According to hybrid DFT (HSE06), monoclinic In2K2CsI5 in C2/m (remark: doubtful: it includes the strain energy of another functional's geometry) has a mixing enthalpy with respect to C2/m Cs3In2I5 and C2/m K3In2I5 of 3.426 meV per atom.